Calculated properties

Nb2MoN3 (I4/mmm, tetragonal) was studied in DFT (PBEsol), where its ΔHf equals -0.90 eV per atom.

AuGaSeTe (R3m, rhombohedral) was studied in PET-OMat-S (machine-learned potential) (remark: doubtful: it includes the strain energy of another functional's geometry), where its ΔHf equals -0.08 eV per atom.

Within TPSS, Ca4TaNbO9 (P3c1) (remark: doubtful: it includes the strain energy of another functional's geometry) is found to have a ΔHf of -3.06 eV per atom.

Within r²SCAN+rVV10, NbWTi4Si2C8 (Pm) (remark: doubtful: it includes the strain energy of another functional's geometry) is found to have a ΔHf of -0.14 eV per atom.

MnCr2SnSe6 (R3, rhombohedral) was studied in DFT (PBEsol), where its ΔHf equals -0.38 eV per atom.

Within r²SCAN+D3(BJ), C4H9N7 (P21/m, monoclinic) (remark: doubtful: it includes the strain energy of another functional's geometry) is found to have a ΔHf of -0.04 eV per atom.

CaZn3O4 (P1, triclinic) (ordered, space group P1, 42% unlike pairs) was studied in r²SCAN+rVV10 (remark: doubtful: it includes the strain energy of another functional's geometry), where its ΔHf equals -1.98 eV per atom.

Within HSE06 hybrid DFT, HfCoC2 (P4/nmm, tetragonal) (remark: doubtful: it includes the strain energy of another functional's geometry) is found to have a ΔHf of -0.23 eV per atom.

Within r2SCAN meta-GGA, TaAl2O4 (Imma) is found to have a ΔHf of -2.47 eV per atom.

Within DFT-LDA, Pb2AlNbO6 (Fm-3m, cubic) (remark: doubtful: it includes the strain energy of another functional's geometry) is found to have a ΔHf of -2.48 eV per atom.

GaAlBAs3 (Cm, monoclinic) was studied in r2SCAN meta-GGA, where its ΔHf equals -0.27 eV per atom.

CSe2 (Pnma, orthorhombic) was studied in HSE06+D3(BJ) (remark: doubtful: it includes the strain energy of another functional's geometry), where its ΔHf equals 0.79 eV per atom.

Within WC, Au4Ga3P3 (P3m1, trigonal) (remark: doubtful: it includes the strain energy of another functional's geometry) is found to have a ΔHf of 0.04 eV per atom.

Within r2SCAN meta-GGA, SrLa2TiO6 (R-3) is found to have a ΔHf of -3.52 eV per atom.

Within DFT (PBEsol), Sc3CdIr4Rh4Al4 (P-43m, cubic) is found to have a ΔHf of -0.89 eV per atom.

In4NP2Sb (Pm, monoclinic) was studied in optPBE-vdW (remark: doubtful: it includes the strain energy of another functional's geometry), where its ΔHf equals 0.05 eV per atom.

Within DFT (PBEsol), Ti2ScN (R-3m, rhombohedral) is found to have a ΔHf of -0.97 eV per atom.

Within BEEF-vdW, Ru5Al6 (Immm, orthorhombic) is found to have a ΔHf of -0.58 eV per atom.

YNbN2 (P3m1, trigonal) (ordered, space group P3m1, 12% unlike pairs) was studied in r2SCAN meta-GGA, where its ΔHf equals -1.48 eV per atom.

V4SeTe7 (P3m1, trigonal) was studied in rSCAN (remark: doubtful: it includes the strain energy of another functional's geometry), where its ΔHf equals -0.45 eV per atom.

Within vdW-DF, TiNb2Mn3 (P4/mmm) (remark: doubtful: it includes the strain energy of another functional's geometry) is found to have a ΔHf of -0.18 eV per atom.

C18H10Cl2O2S2 (P21/c, monoclinic) was studied in r²SCAN+D3(BJ), where its ΔHf equals -0.16 eV per atom.

Within DFT (PBEsol), Tl2VI5Br (I4mm, tetragonal) is found to have a ΔHf of -0.70 eV per atom.

Na4SrCS (P-6m2, hexagonal) was studied in MACE-MPA-0 (machine-learned potential) (remark: doubtful: it relaxed to a cell whose proportions differ from the given one's by over 8%), where its ΔHf equals 0.11 eV per atom.

Within PET-OMat-S (machine-learned potential), Sn6CSe2 (C2/m, monoclinic) is found to have a ΔHf of 0.20 eV per atom.

HfZr2C2 (P3m1) was studied in r2SCAN meta-GGA, where its ΔHf equals -0.89 eV per atom.

Within HSE06 hybrid DFT, Li2SiSeO6 (R3) is found to have a ΔHf of -1.76 eV per atom.

Within N12, C7H7NO3S (P-1, triclinic) (remark: doubtful: it includes the strain energy of another functional's geometry) is found to have a ΔHf of -0.16 eV per atom.

Within DFT (PBEsol), Li3PS4 (I-42m, tetragonal) is found to have a ΔHf of -0.95 eV per atom.

Pb5ZnSTe5 (P3m1, trigonal) was studied in PET-OMat-S+D3(BJ) (machine-learned potential), where its ΔHf equals -0.22 eV per atom.

Within SevenNet-l3i5 (machine-learned potential), Pt2Ni9Ge (I4/mmm, tetragonal) (ordered, space group I4/mmm, 67% unlike pairs) is found to have a ΔHf of -0.13 eV per atom.

Within r²SCAN+rVV10, SnMoS2Se2 (P-3m1, trigonal) is found to have a ΔHf of -0.49 eV per atom.